First-principles data

| compound | space group | method | energy of formation [eV per atom] |
|---|---|---|---|
| K4PBr | R-3m | PET-OMAD-S (machine-learned potential) | -0.72 |